Calculated properties

Formula  Symmetry  Theory  B0 [GPa]
Sc2PdGa3  P3m1  PET-MAD-S 1.6 (machine-learned potential)  89
antifluorite dicalcium stannide  -  r2SCAN meta-GGA  33